Formula; Case; Theory; E_HOMO [eV]; ε_LUMO (orbital may be diffuse) [eV]; Implicit solvation energy [kJ mol⁻¹]; Electric dipole moment with respect to the center of mass [D]
[Fe(C4H2O4)(H2O)4]⁺(aq); "octahedral, sextet, ligand bound by 2 carboxyl O; ligand, in any protonation state: maleate"; ωB97M-V/SMD//B3LYP-D4 with no outer waters; -10.249; -1.843; -450.2; 20.16
aqueous [Cu(C4H2O4)(H2O)2]⁻; "T-shaped, singlet, ligand bound by 1 carboxyl O; ligand, in any protonation state: maleate"; ωB97M-V/SMD//B3LYP-D4 with no outer waters; -8.450; 0.638; -382.1; 17.89